Formula & Space group & Case & Theory & Result \\
\hline
SrTaF7 & P21/m, No. 11 & (001) face, terminated by half a layer of F over half a layer of F and TaF2, from the bulk band edges & r2SCAN meta-GGA & electron affinity 3.9 eV \\
strontium bismuth niobate (SrBi2Nb2O9) & Cmc21, No. 36 & small electron polaron & r2SCAN meta-GGA & E_trap 0.11 eV; energy level below the conduction band minimum 0.85 eV; lattice deformation energy 0.74 eV \\